Calculated properties

Si: the Si(001) surface with 1 As, 2 B and 2 H added, structure 71cfc3 was studied in DFT (r2SCAN), where its energy change from the start equals -4.52 eV.